Simulation summary

BaPdAl2 (Cmcm) was studied in DFT-r2SCAN, where its density of electronic states at ε_F equals 0.50 per eV per atom. Sr2PdAgP2 (P-6m2) was studied in DFT-r2SCAN, where its density of electronic states at ε_F equals 0.20 per eV per atom. AuBe5-type ZrNi5 (F-43m) was studied in DFT-r2SCAN, where its density of electronic states at ε_F equals 0.68 per eV per atom. Within DFT-r2SCAN, FeAl3 (Cmcm) is found to have a density of electronic states at ε_F of 0.23 per eV per atom.